non-crystalline Na2Si2O5, one He atom, at one cell's bottleneck, in a ring of 4 Na, 1 Si and 5 O atoms, centred 1.21 Å from the nearest atom of the undisturbed glass, closest contact He to Na 1.92 Å, at the transition state by r2SCAN+rVV10 (remark: a learned potential made the glass; bonds of the glass change) → Bader effective charge of helium -0.02 e, max. glass-atom displacement 0.78 Å, glass strain energy 0.26 eV
Ni2Si (No. 62), diffusion of interstitial helium, at the highest-energy saddle point for 3D diffusion, He coordinated by 3 Ni and 1 Si by r²SCAN → q_Bader(He) -0.12 e, Bader atomic volume of helium 3.5 Å3
HfN (No. 225), one He atom captured by the Hf monovacancy, nearest neighbors of He: 6 N by r²SCAN → q_Bader(He) -0.06 e, Bader atomic volume of helium 5.5 Å3
one helium atom introduced into the amorphous Ta2N structure, in one cell, at the most stable site, with nearby atoms N 2.24, Ta 2.25, N 2.42, N 2.45, N 2.50, Ta 2.81 Å away by r²SCAN (remark: a learned potential made the glass) → partial charge on helium from Bader analysis -0.07 e, partial atomic volume Ω_He (rough estimate) 5.9 Å3, displacement of the most displaced host atom (N) 1.03 Å
ScAl (No. 221), helium interstitial defect (He_i), most favorable position, He 2-fold coordinated by Sc by r²SCAN → q_Bader(He) -0.18 e, Bader atomic volume of helium 4.6 Å3
one helium atom introduced into the amorphous Ti42Si8N50 structure, in one cell, at the highest saddle of the easiest endless path, with nearby atoms Ti 1.96, N 2.17, N 2.25 Å away by r²SCAN (remark: a learned potential made the glass) → partial charge on helium from Bader analysis -0.07 e, partial atomic volume Ω_He (rough estimate) 4.2 Å3, displacement of the most displaced host atom (Ti) 0.69 Å
TiC (Fm-3m), He trapped at a vacancy of C, He next to 6 Ti and 12 C by r²SCAN → q_Bader(He) -0.12 e, Bader atomic volume of helium 5.8 Å3
Si40O70 model of amorphous SiOₓ with x = 1.75, one He atom, at one cell's bottleneck, in a ring of 8 Si and 8 O atoms, centred 2.39 Å from the nearest atom of the undisturbed glass, closest contact He to O 2.48 Å, at the transition state by r2SCAN+rVV10 (remark: the glass is a bond-switching model) → Bader effective charge of helium -0.01 e, max. glass-atom displacement 0.10 Å, glass strain energy 0.01 eV